{"compound": "α-cristobalite SiO2(101) with 4.9 single silanols per nm²", "system": "band of the bend of OH bonded to Si (the higher in wavenumber of 2 such; one mode per cell) at the reacting site before the step In-O-H* + HfCl4 → In-O-HfCl3* + HCl (earlier: InMe3 binds at O-H and loses Me as CH4, then H2O replaces the grafted group's Me with OH, releasing CH4 (twice)), 1.6 nm² cell", "method": "rev-vdW-DF2", "remark": "not checked against measurements", "infrared intensity (per cell, field normal to the surface) [km/mol]": 10}